First-principles data

Task: estimate the DFT-PBEsol result for HfRb₂Br₄I₂ (C2/m, No. 12) (+1.2% uniaxial strain along [010]).
Answer: atomic volume 36.6 Å³/atom